Task: estimate the PBEsol result for HfO2: monoclinic HfO2 with 3 C and 1 Ti added, and 1 Hf and 1 O removed, in charge state +2, structure 029fd2.
Answer: energy difference ΔE with respect to the starting configuration -1.17 eV

Q: What does PBEsol give for Ge: the Ge(001) surface with 3 O and 1 P added, structure e036f2?
A: The energy difference ΔE with respect to the starting configuration is 0.43 eV.

Task: estimate the PBEsol result for Si: the Si(001) surface with 2 F and 1 Si added, structure 36cfc5.
Answer: energy difference ΔE with respect to the starting configuration 0.13 eV

Task: estimate the PBEsol result for SiO2: α-quartz with 3 O added, in charge state −2, structure 6f1fa6.
Answer: energy difference ΔE with respect to the starting configuration 0.51 eV

Task: estimate the DFT-r2SCAN result for SiC: 4H-SiC with 2 C added, structure 8e007b.
Answer: energy difference ΔE with respect to the starting configuration -0.24 eV

Q: What does PBEsol give for MoSe2: monolayer MoSe2 with 1 Mo, 1 Ti and 1 H added, structure 1c35a1?
A: The energy difference ΔE with respect to the starting configuration is 1.17 eV.

Task: estimate the PBEsol result for Al2O3: α-Al2O3 with 4 N added and 2 O removed, in charge state −2, structure 1d26dc.
Answer: energy difference ΔE with respect to the starting configuration -0.38 eV

Task: estimate the PBEsol result for GaAs: GaAs with 1 B and 2 H added, and 1 Ga removed, in charge state −2, structure 584f11.
Answer: energy difference ΔE with respect to the starting configuration -0.23 eV

Task: estimate the PBEsol result for GaN: the GaN(10−10) surface with 1 Ga and 4 H added, structure 99b6bc.
Answer: energy difference ΔE with respect to the starting configuration -2.17 eV

Q: What does DFT-r2SCAN give for Cu: the Cu(111) surface with 1 Cl, 2 O and 1 H added, structure f6fb2f?
A: The energy difference ΔE with respect to the starting configuration is -1.09 eV.

Q: What does PBEsol give for BN: monolayer hexagonal BN with 1 O added, and 2 B and 1 N removed, structure 1b555c?
A: The energy difference ΔE with respect to the starting configuration is -0.61 eV.